{"compound": "FrNa2P", "space_group": "Pmmn", "system": "(100)-oriented surface, 7.4 Å thick", "method": "r²SCAN", "CBM depth below vacuum [eV]": 2.58}
{"compound": "HgO", "space_group": "P3221", "system": "Ti substituting for Hg, 1 in 12", "method": "HSE06", "remark": "doubtful: it includes the strain energy of another functional's geometry", "energy of substitution [eV]": -6.79}
{"compound": "Ga2PbBr6", "space_group": "R3", "method": "r2SCAN+D3(BJ)", "volume [Å³/atom]": 33.3}
{"compound": "cubic palladium diselenide", "system": "palladium-site vanadium, substitution level 1/8", "method": "r²SCAN", "density of states within about 0.4 eV of the Fermi energy [states/eV per atom]": 0.608}
{"compound": "CsNaMgO2", "space_group": "C2/c", "method": "GGA-PBEsol", "electron effective mass m* [m₀]": 0.32}
{"compound": "YPt4Ga2Al", "space_group": "R-3m", "method": "LDA", "density of states within about 0.4 eV of the Fermi energy [states/eV per atom]": 0.293}
{"compound": "FeNbF6", "space_group": "Fm-3m", "method": "HSE06", "largest local spin magnetic moment μ_spin [Bohr magnetons]": 3.747}
{"compound": "MoPd5CuAg", "space_group": "Fmm2", "method": "r2SCAN+SOC", "density of states within about 0.4 eV of the Fermi energy [states/eV per atom]": 0.707}
{"compound": "NiRh2S4", "space_group": "I41/amd", "system": "P_S, substitution level 1/16", "method": "PET-OMat-S (machine-learned potential)", "energy of substitution [eV]": 0.22}
{"compound": "Zr4SnC2Se", "space_group": "P-6m2", "system": "neutral Se_C, simulation box of 32 atoms", "method": "rSCAN", "remark": "doubtful", "density of states within about 0.4 eV of the Fermi energy [states/eV per atom]": 0.315}
{"compound": "Hf5Si3", "space_group": "P63/mcm", "system": "W_Si, substitution level 1/12", "method": "r2SCAN+SOC", "remark": "doubtful: it includes the strain energy of another functional's geometry", "energy of substitution [eV]": 3.28}
{"compound": "TiTaMo4", "space_group": "Cmmm", "method": "rev-vdW-DF2", "density of states within about 0.2 eV of the Fermi energy [states/eV per atom]": 0.574}
{"compound": "ZrIrP", "space_group": "Pnma", "method": "PET-OMat-S (machine-learned potential)", "heat of formation [eV per atom]": -1.18}
{"compound": "LiInI4O12", "system": "Sn_I (site 2 of 2) in a sheet, substitution level 1/8", "method": "PBEsol+U", "remark": "doubtful", "E_vac − E_VBM [eV]": 6.79}
{"compound": "Ti5NbAl6", "space_group": "Immm", "system": "Si substituting for Al (next to 4 Al, 2 Nb and 6 Ti), 1 in 18", "method": "HSE06", "density of states within about 0.4 eV of the Fermi energy [states/eV per atom]": 0.491}
{"compound": "VCo3Se4", "space_group": "P-43m", "system": "As_Se, x_As = 25%", "method": "HSE06", "theoretical HOMO-LUMO energy gap ΔEHL [eV]": 0.000}
{"compound": "ordered BiSbS0.5Te2.5", "space_group": "P2/m", "method": "rVV10", "volume [Å³/atom]": 33.6}
{"compound": "In3Al2N3P2", "space_group": "Cm", "method": "OFR2", "theoretical E_gap [eV]": 0.00}
{"compound": "Pd2Au5Ag2", "space_group": "C2/m", "method": "GGA-PBEsol", "heat of formation [eV per atom]": -0.09}
{"compound": "Ta4B3Sn", "space_group": "P63/mmc", "system": "neutral V_Ta (6-fold site), simulation box of 48 atoms", "method": "r²SCAN", "mean outward relaxation of the nearest neighbours around the defect [angstrom]": -0.042, "greatest distance moved by any host atom [angstrom]": 0.111}
{"compound": "ordered Ga0.5Al0.5As", "space_group": "Imm2", "system": "(100)-oriented surface, 7.4 Å thick", "method": "r²SCAN", "remark": "doubtful", "density of states within about 0.2 eV of the Fermi energy [states/eV per atom]": 0.300}
{"compound": "γ-Nb4N3", "system": "Cr_Nb (5-fold site), substitution level 1/20", "method": "r²SCAN", "density of states within about 0.4 eV of the Fermi energy [states/eV per atom]": 0.377, "spin polarization near the Fermi level [%]": -1.02, "net μ_spin per cell [Bohr magnetons]": 2.239, "largest local spin magnetic moment μ_spin [Bohr magnetons]": 2.475}
{"compound": "1T-platinum diselenide", "system": "Al_Pt, substitution level 1/9", "method": "r2SCAN+rVV10", "energy of substitution [eV]": -1.09}
{"compound": "MgNi2H3", "space_group": "Cmce", "system": "(110)-oriented surface, 4.0 Å thick", "method": "r²SCAN", "surface energy per unit area [J/m^2]": 1.03}
{"compound": "imiterite (Ag2HgS2)", "space_group": "P21/c", "system": "(010) surface, 15.7 Å film", "method": "r2SCAN+SOC", "remark": "doubtful: it includes the strain energy of another functional's geometry", "surface energy per unit area [J/m^2]": 0.50}
{"compound": "Ti4GaAlN2", "space_group": "P-6m2", "system": "neutral Ti vacancy (site 2 of 2), 32-atom cell, from the pure elements", "method": "PET-OMat-S (machine-learned potential)", "E_form [eV]": 3.42}
{"compound": "Ni2Cu", "space_group": "I41/amd", "system": "(101)-oriented surface, 10.3 Å thick", "method": "vdW-DF2", "work function [eV]": 4.52}
{"compound": "Ru2Pt2NiAl5", "space_group": "P4/mmm", "system": "(110)-oriented surface, 8.6 Å thick", "method": "HSE06", "theoretical E_gap [eV]": 0.00}
{"compound": "ScRh2Si", "space_group": "I4/mmm", "system": "neutral Rh-on-Si antisite, 32-atom cell", "method": "r²SCAN", "mean outward relaxation of the nearest neighbours around the defect [angstrom]": 0.008, "greatest distance moved by any host atom [angstrom]": 0.266}
{"compound": "TiMo5IrAg", "space_group": "Pmm2", "system": "Pb substituting for Ag, 1 in 4", "method": "HSE06", "density of states within about 0.4 eV of the Fermi energy [states/eV per atom]": 0.705}
{"compound": "GdCu2In", "system": "thin (110)-oriented layer, with a thickness of about 9 Å", "method": "GGA-PBEsol", "theoretical E_gap [eV]": 0.00}
{"compound": "UB2C", "space_group": "Pmma", "system": "(001)-oriented surface, 4.1 Å thick", "method": "r2SCAN+D4", "work function [eV]": 4.49}